We ran PBEsol ΔSCF on r2SCAN geometries on a P atom occupying a Si lattice site in zircon-type O4SiZr (charge -1, atom: P with 3 O at 1.56 to 1.59 Å and 1 Si at 2.32 Å, part of the defect) (remark: such values missed their lab check, which had only other elements) and found that its P 2p binding energy minus that of phosphorus substituting for silicon in charge state +1 is -2.45 eV.
We ran PBEsol ΔSCF on r2SCAN geometries on a N atom occupying a P lattice site next to H in an interstitial position in zincblende GaP [F-43m] (charge -1, atom: P with 4 Ga at 2.33 to 2.41 Å, 2.8 Å from the defect) (remark: such values missed their lab check, which had only other elements; one k-point can split like atoms by about 0.3 eV) and found that its P 2p XPS chemical shift relative to the defect-free host is -0.44 eV.
When a P antisite on the In site next to a P antisite on the In site in zincblende InP [F-43m] (charge -2, atom: P with 3 P at 2.16 to 2.23 Å, part of the defect) is calculated with r2SCAN ΔSCF (remark: such values missed their lab check, which had only other elements; one k-point can split like atoms by about 0.3 eV), the P 2p XPS chemical shift relative to the defect-free host is 0.93 eV, the initial-state contribution to the P 2p core-level shift relative to the perfect crystal is 0.67 eV and the ΔE_B(P 2p) due to final-state effects (vs. the pristine host) is 0.26 eV.